First-principles data

monoclinic SnGe3Si2N8 [Pm, No. 6], -0.5% uniaxial strain along [100] / PBEsol / calculated minimum direct band gap: 2.162 eV
monoclinic SrC2N2S2 [C2/c, No. 15], -0.8% uniaxial strain along [010] / LAK / calculated minimum direct band gap: 4.315 eV
rhombohedral ordered GeSe0.4Te0.6 [R-3m, No. 166] / r2SCAN / calculated minimum direct band gap: 0.211 eV
Ge4Se3Te [Pm] / HSE06@PBE / calculated minimum direct band gap: 1.005 eV
beta-cesium chloride / HSE06@PBE / calculated minimum direct band gap: 6.349 eV [experiment: CsCl (Pm-3m): band gap 8.3 eV]
ZrSn3O8 [P-4m2] / r2SCAN / calculated minimum direct band gap: 2.708 eV
triclinic ordered Hf0.25Zr0.75Se2 [P1, No. 1] / HSE06 / calculated minimum direct band gap: 1.333 eV
orthorhombic Ge2NF [Aem2, No. 39] / PBEsol / calculated minimum direct band gap: 0.657 eV
rhombohedral Li2GeMoO6 [R-3, No. 148], at 4 GPa / HSE06@PBE / calculated minimum direct band gap: 4.395 eV
orthorhombic TiZr2HfO8 [C222, No. 21], -2% biaxial strain in the (001) plane / LDA / calculated minimum direct band gap: 2.902 eV
ScGaAl2N4 [Cm] / PBEsol / calculated minimum direct band gap: 3.248 eV
tetragonal ordered GaP0.5As0.5 [P-4m2, No. 115] / PBE+D4 / calculated minimum direct band gap: 1.128 eV [experiment: GaP0.5As0.5 (alloy, F-43m): smallest direct gap 2.04 eV (polycrystal, 1e+17 carriers per cm³, 300 K, electroreflectance)]
GaAlAs2 [P3m1], +2.4% biaxial strain in the (0001) plane / GW (G0W0@PBEsol) / calculated minimum direct band gap: 1.258 eV
monoclinic ordered Ge0.5Si0.5O2 [C2, No. 5] / PBE0@PBE / calculated minimum direct band gap: 7.093 eV
rhombohedral ScAlO3 (scandium aluminate) [R-3, No. 148] / HSE03 / calculated minimum direct band gap: 6.301 eV
PtSi3P2 [P1] / BLYP / calculated minimum direct band gap: 1.193 eV